Computed values

## N2S3O in Cc
DD-r2SCANH results
smallest vertical gap relative to the band gap E_g, both from DD-r2SCANH: 0.11 eV